Ac2AgP2O (C2/m)
functional: r²SCAN
nearest neighbours (P–P): 2.24 Å
nearest neighbours (Ac–O): 2.50 Å
nearest neighbours (Ag–P): 2.50 Å

GaNi$_6$Sb (P4/mmm, tetragonal)
functional: r²SCAN
quadrupole coupling size (Sb): 42.9 MHz
highest NQR line (Sb): 12.9 MHz

MnErCsCl$_6$ (P312, trigonal)
functional: r²SCAN+U+rVV10
electrons per atom (filled shells, Cs 5p): 6.0
band centre from the valence band top (filled shells, Cs 5p): -6.53 eV
electrons per atom (filled shells, Er 5d): 1.7
electrons per atom (filled shells, Mn 3d): 5.2
band centre from the valence band top (filled shells, Mn 3d): -2.53 eV
electrons per atom (filled shells, Cl 3p): 5.6

HfSe$_2$S (P2$_1$/m, monoclinic)
functional: r²SCAN+rVV10 shifted to the HSE06 gap
refractive index at 589 nm (perpendicular to the ab plane): 2.92
refractive index at 589 nm (along b): 3.14
refractive index at 589 nm (along a): 4.30

FeCuI$_2$Br$_2$ (P1, triclinic)
functional: r²SCAN+U+rVV10
energy of formation: -0.40 eV per atom

CdCa$_2$Cl$_6$ (C2/m, monoclinic)
functional: r²SCAN+rVV10
nearest neighbours (Cd–Cl): 2.63 Å
nearest neighbours (Ca–Cl): 2.72 Å

ordered Cs$_{0.5}$Na$_{2.5}$Sb (Immm, orthorhombic)
functional: r²SCAN+rVV10
energy above hull: 48 meV/atom
cohesive energy: 2.02 eV/atom
density: 2.68 g/cm³
formation energy with spin-orbit coupling: -0.517 eV/atom

half-Heusler CoTiSb
functional: r²SCAN
mean Bader charge (Ti): 1.38 e
mean Bader charge (Co): -0.94 e
mean Bader charge (Sb): -0.44 e

C$_6$H$_{10}$O$_5$ (C2, monoclinic)
functional: r²SCAN+rVV10
energy of formation: -0.56 eV per atom

CoRaIO$_6$ (P312, trigonal)
functional: r²SCAN
mean Bader basin volume (Ra): 30.1 Å³
mean Bader basin volume (Co): 7.3 Å³
mean Bader basin volume (I): 8.8 Å³
mean Bader basin volume (O): 14.4 Å³

Cs3Sn2Br3Cl4 (Immm)
functional: r²SCAN+rVV10
theoretical least direct gap: 1.06 eV
theoretical band gap with spin-orbit coupling: 0.93 eV

Rb3Pa2H2O5 (I4/mmm)
functional: r²SCAN
unscreened plasma energy of free electrons: 0.27 eV
least unscreened plasma energy over polarisations: 0.03 eV
interband onset: 4.74 eV
sunlight absorbed by an opaque piece: 90 %
daylight through a 10 nm film: 97 %
width of hyperbolic range: 0.00 eV